DFT results

With DD-r²SCAN, we obtain for the Mg_Si-K_i complex in alpha-quartz silica (ground-state configuration in each charge state) (remark: the supercell may bias an open shell's anisotropy; depends on the cell's size; not checked against measurements) a formation energy sensitivity to equibiaxial tensile strain in the (001) plane for the defect with charge 0, ∂E_form/∂ε of -248 meV/%, a rate of change of the formation energy with uniaxial-stress tensile strain along [100], q = 0, lowest value over orientations of -157 meV/% and a strain derivative of the defect formation energy for uniaxial stress along [100] (tensile strain positive), charge state 0, maximum over defect orientations of -41 meV/%. With HSE06 hybrid DFT, we obtain for the Ga_In-v_In complex in bixbyite indium oxide (#206) (ground-state configuration in each charge state) (remark: not checked against measurements) a min. slope of formation energy vs. (001) biaxial tensile strain across orientational variants of the defect, q = -3, EF = VBM of -35 meV/%, a max. slope of formation energy vs. (001) biaxial tensile strain across orientational variants of the defect, q = -3, EF = VBM of -8 meV/%, a strain derivative of the defect formation energy for uniaxial stress along [110] (tensile strain positive), charge state -3, EF at the VBM, minimum over defect orientations of -48 meV/% and a strain coefficient of the formation energy (tension positive) for uniaxial loading along [110] with free lateral relaxation, most positive over orientations, charge -3, Fermi level at EV of 25 meV/%. Calculations on the N_O-Y_Zr complex in ordered Hf0.5Zr0.5O2 (#7) (ordered phase of the alloy, minimum-energy defect configuration at each q) with HSE06 hybrid DFT (remark: the supercell may bias an open shell's anisotropy; not checked against measurements) yield a biaxial strain coefficient of the formation energy ((001) plane, tensile strain positive) in charge state +1, Fermi energy at the valence-band maximum of -196 meV/% and a dE_f/dε (uniaxial stress ∥ [100], tensile ε > 0, q = +1, EF = E_VBM) of -17 meV/%. Calculations on Sn on Hf's site next to W on Hf's site in monoclinic HfO2 (P21/c) (in its lowest form at each charge) with r2SCAN meta-GGA (remark: the supercell may bias an open shell's anisotropy; not checked against measurements) yield a formation energy sensitivity to equibiaxial tensile strain in the (001) plane for the defect with charge 0, ∂E_form/∂ε of 57 meV/% and a formation energy change per unit tensile strain under [100] uniaxial stress, defect charge 0 of 3 meV/%. With DD-r²SCAN, we obtain for the Al_Si-Al_Si complex in beta-silicon nitride (ground-state configuration in each charge state) (remark: the supercell may bias an open shell's anisotropy; not checked against measurements) a biaxial strain coefficient of the formation energy ((001) plane, tensile strain positive) in charge state -1, Fermi energy at the valence-band maximum of -257 meV/%, a strain derivative of the defect formation energy for uniaxial stress along [100] (tensile strain positive), charge state -1, EF at the VBM, minimum over defect orientations of -102 meV/% and a strain coefficient of the formation energy (tension positive) for uniaxial loading along [100] with free lateral relaxation, most positive over orientations, charge -1, Fermi level at EV of -59 meV/%. Calculations on Fe_Hf in hafnium silicate (#141) (ground-state configuration in each charge state) with DD-r²SCAN (remark: the supercell may bias an open shell's anisotropy; not checked against measurements) yield a biaxial strain coefficient of the formation energy ((001) plane, tensile strain positive) in charge state -2, Fermi energy at the valence-band maximum of -45 meV/% and a dE_f/dε (uniaxial stress ∥ [100], tensile ε > 0, q = -2, EF = E_VBM) of -21 meV/%. With HSE06 hybrid DFT, we obtain for Sr_La in rhombohedral perovskite lanthanum aluminate (ground-state configuration in each charge state) (remark: rough, as the host's stress is far from linear; the supercell may bias an open shell's anisotropy; not checked against measurements) a formation energy sensitivity to equibiaxial tensile strain in the (001) plane for the defect with charge 0, ∂E_form/∂ε of -18 meV/%, a rate of change of the formation energy with uniaxial-stress tensile strain along [100], q = 0, lowest value over orientations of -26 meV/% and a strain derivative of the defect formation energy for uniaxial stress along [100] (tensile strain positive), charge state 0, maximum over defect orientations of 12 meV/%. Calculations on Ag on Ta's site in rock-salt TaC (Fm-3m) with r2SCAN meta-GGA (remark: not checked against measurements) yield a formation energy sensitivity to equibiaxial tensile strain in the (001) plane, ∂E_form/∂ε of -128 meV/% and a strain derivative of the defect formation energy under uniaxial tension along [100] of -54 meV/%.